Simulation summary

SnGeO (Ama2) was studied in r2SCAN+rVV10, where its ΔHf equals -0.91 eV atom⁻¹.